Crystal  System  Theory  Remark  Result
CH3CH2CH3* dissociation to CH3CH2CH2* + H* at the (111) surface of rhodium  -  rev-vdW-DF2  not checked against measurements  reaction energy (each species adsorbed separately) 0.07 eV
amorphous oxide of In and Ga in the atomic ratio 2:1  O atom (bonded to 3 In and 1 Ga; 3.42 Å from the defect) at an O vacancy (charge 0; the missing O was bonded to 1 In and 2 Ga; nearest metals Ga at 2.0 Å, In at 2.1 Å, Ga at 2.3 Å, In at 2.4 Å and In at 3.2 Å)  r2SCAN  such values missed their lab check; a learned potential made the glass  quadrupole coupling C_Q of ¹⁷O 1.61 MHz; field-gradient asymmetry η 0.81
GaAs(111)B-2×2 free of foreign adsorbates  reaction Al(CH3)3(g) → Al(CH3)2* + CH3* (dissociative adsorption) at two atoms of one trimer (bare As and bare As), surface supercell of 1.66 nm²  rev-vdW-DF2//r2SCAN+rVV10  not checked against measurements  adsorption energy before reaction (negative if bound) -0.54 eV; reaction energy (from the separated reactants to the product) -0.70 eV
amorphous HfO2 film surface with an areal OH density of 6.7/nm²  tetrakis(dimethylamido)hafnium adsorbed on a full inhibitor layer of methanethiol (bound by MeSH + OH* → CH3S* + H2O; 3.3 per nm²), 1.19 nm² slab cell, gas phase at 10 Pa  transition-state theory on r2SCAN+rVV10  not checked against measurements; one patch of a glass that a learned potential made; with estimated vibrations  log10 of the equilibrium fractional coverage by the intact molecule, ignoring reactions (250 °C) -12.0